Formula	System	Theory	Remark	Segregation energy referenced to dopants in the middle of the film (negative when segregation is favored) [eV per Gd]
vacuum-separated HfO2 (111) slab containing 6 cation planes and constructed from the non-centrosymmetric orthorhombic structure (space group Pca2_1)	polar axis c, OH⁻ and H⁺ added on the positive and negative faces (1 × each), co-doped 2 Gd for Hf and 1 O vacancy per 45 Å² cell, dopants in the positive face's top cation layer	PBEsol on r2SCAN+rVV10 geometries	the same calculation in r2SCAN+rVV10 missed its lab check; includes a lasting rearrangement of the host; the doped film is only metastable with the dopants in the middle	-1.154
freestanding (001)-oriented monoclinic ZrO2 (P21/c) thin film with a thickness of 6 cation layers	2×1 surface cell, unpassivated surfaces, 2 Gd_Zr and 1 V_O per 54 Å² supercell, dopants in the first (outermost) cation layer	r2SCAN on r2SCAN+rVV10 geometries	the same calculation in r2SCAN+rVV10 missed its lab check; includes the doped film's leaving its phase with the dopants in the middle	-0.241